Simulation summary

VWC [Pmn21], +0.8% uniaxial strain along [100] by PBEsol -> density of states within about 0.2 eV of the Fermi level 0.514 states/eV per atom, energy relative to the unstrained cell 0.934 meV/atom, uniaxial stress, positive in tension 3.415 GPa
tetragonal Fe<sub>2</sub>Pt<sub>2</sub>Cu<sub>3</sub> [I4/mmm, tetragonal], in the unit cell of Fe<sub>2</sub>Pt<sub>2</sub>Ni<sub>3</sub> by PBE -> density of states within about 0.2 eV of the Fermi level 0.560 states/eV per atom, spin polarisation near the Fermi level -32.68 %, largest spin moment on one atom 2.729 μB
tetragonal Sb<sub>2</sub>RuCoO<sub>6</sub> [P4mm, tetragonal], external pressure of 1 GPa by r2SCAN -> density of states within about 0.2 eV of the Fermi level 0.484 states/eV per atom, spin polarisation near the Fermi level -58.76 %, largest spin moment on one atom 2.784 μB
tetragonal Fe<sub>3</sub>Co<sub>2</sub>Ni [P4/mmm, tetragonal], +3% biaxial strain parallel to (001) by PBEsol -> density of states within about 0.2 eV of the Fermi level 1.026 states/eV per atom, spin polarisation near the Fermi level -69.31 %, largest spin moment on one atom 2.764 μB
Hf2CSi [Pmmn], at 12 GPa by optB88-vdW -> density of states within about 0.2 eV of the Fermi level 0.212 states/eV per atom
monoclinic PbSn [P2/c, monoclinic] by PBE -> density of states within about 0.2 eV of the Fermi level 0.641 states/eV per atom, mean Fermi velocity 8.747 10⁵ m/s
orthorhombic TiOHCl [Pmm2, orthorhombic], +1.6% biaxial strain parallel to (001) by PBE -> density of states within about 0.2 eV of the Fermi level 0.367 states/eV per atom, mean Fermi velocity 2.391 10⁵ m/s, spin polarisation near the Fermi level 1.91 %, largest spin moment on one atom 0.852 μB
trigonal ordered HfS<sub>1.5</sub>Se<sub>0.5</sub> [P3m1, trigonal], in the unit cell of Mo<sub>2</sub>S<sub>3</sub>Se by PBE+D3(BJ) -> density of states within about 0.2 eV of the Fermi level 0.419 states/eV per atom
tetragonal SnSiTe [P4/nmm, tetragonal] by r2SCAN+rVV10 -> density of states within about 0.2 eV of the Fermi level 0.379 states/eV per atom
monoclinic ordered PdGe<sub>0.25</sub>Si<sub>0.75</sub> [Pm, monoclinic] by PBE -> density of states within about 0.2 eV of the Fermi level 0.275 states/eV per atom
ScTiCN [R3m] by PBEsol -> density of states within about 0.2 eV of the Fermi level 0.114 states/eV per atom
RuPd2Ni3Si3 [Amm2] by PBEsol -> density of states within about 0.2 eV of the Fermi level 0.470 states/eV per atom
rhombohedral LaTiAl<sub>2</sub>O<sub>6</sub> [R32, rhombohedral], external pressure of 7.5 GPa by PBE -> density of states within about 0.2 eV of the Fermi level 0.259 states/eV per atom, spin polarisation near the Fermi level 100 %, largest spin moment on one atom 1.091 μB
ZrTi2NbN4 [Cmmm] by LDA -> density of states within about 0.2 eV of the Fermi level 0.417 states/eV per atom
L10 AuAg [P4/mmm, tetragonal], under uniaxial strain of -3% in the [100] direction by PBE -> density of states within about 0.2 eV of the Fermi level 0.274 states/eV per atom, mean Fermi velocity 12.80 10⁵ m/s, uniaxial stress, positive in tension -3.365 GPa
monoclinic ordered Hf<sub>0.5</sub>Ti<sub>0.5</sub>Si [P2<sub>1</sub>/m, monoclinic] by PBEsol -> density of states within about 0.2 eV of the Fermi level 0.282 states/eV per atom